DFT results

With PET-OMat-S (machine-learned potential), we obtain for MnNi4Ga3 intermetallic (R-3m) a bulk modulus K of 150 GPa.
With PET-OMAD-S (machine-learned potential), we obtain for Ti6InGaN2 (titanium indium gallium nitride) (Fm-3m) a bulk modulus K of 150 GPa.
With HSE06, we obtain for Ca2AgCuP2 (P-6m2) a bulk modulus K of 70 GPa.
Calculations on ordered Hf0.5Zr1.5P (I4mm) with HSE06 yield a bulk modulus K of 140 GPa.
Calculations on AgHg2AlTe4 (silver mercury aluminum telluride) (I-42m) with PBEsol yield a bulk modulus K of 46 GPa.
With PBEsol, we obtain for Mg2GeSi (Amm2) a bulk modulus K of 61 GPa.
Calculations on TiZrTa2N4 (titanium zirconium tantalum nitride) (Pmm2) with PBEsol yield a bulk modulus K of 312 GPa.
With PET-OMat-S (machine-learned potential), we obtain for Ba2SrLa3Ca6 (I4mm) a bulk modulus K of 16 GPa.
With PBEsol, we obtain for AuAs (Imma) a bulk modulus K of 90 GPa.
Calculations on In3AlSb2As2 (C2) with PBEsol yield a bulk modulus K of 51 GPa.
With PBEsol, we obtain for Pb2CuO4 (lead copper oxide) (I4/mmm) a bulk modulus K of 135 GPa.
With HSE06, we obtain for LaCu3Al2 (P6/mmm) a bulk modulus K of 88 GPa.